Simulation summary

formula & symmetry & case & functional & remark & enthalpy of formation [eV/atom] & expt. \\
\hline
SnNb3Ti3Sb & No. 146 & - & PET-OMat-S (machine-learned potential) & - & -0.30 & - \\
wurtzite Si0.5Ge0.5 & - & - & WC & - & 0.03 & - \\
Cu2HfYSi4 & No. 99 & - & optB88-vdW & - & -0.38 & - \\
PtCoNiSi6 & I4mm & - & MACE-MPA-0 (machine-learned potential) & - & -0.42 & - \\
HfGeSi4N8 & No. 6 & - & PBEsol & - & -0.99 & - \\
Zn2Sn3MgO6 & No. 99 & - & rev-vdW-DF2 & - & -1.51 & - \\
ordered Mg0.5Zn0.5O & No. 156 & P3m1 configuration, 12% heteroatomic pairs & LDA & - & -2.18 & - \\
calcium dichloride & No. 225 & - & PBEsol & - & -2.42 & CaCl2 (Pnnm): formation enthalpy -2.746 eV/atom \\
ordered NiGe0.25Si0.75 & No. 6 & - & r2SCAN+rVV10 & doubtful: it includes the strain energy of another functional's geometry & -0.43 & - \\
MnZnTe2 & R3m & - & PBE & not the ground state; doubtful: it includes the strain energy of another functional's geometry & -0.24 & - \\
In4P2AsSb & No. 111 & - & SCAN & doubtful: it includes the strain energy of another functional's geometry & -0.27 & - \\
Mn5Ca4P5 & No. 38 & - & PBE & - & -0.56 & - \\